| formula | symmetry | system | method | remark | highest phonon wavenumber at q = 0 (without LO–TO splitting) [cm⁻¹] |
|---|---|---|---|---|---|
| BaZnCd3 | I4mm | on the lattice of BaZnIn3 | DFT-r2SCAN | without LO-TO splitting | 122 |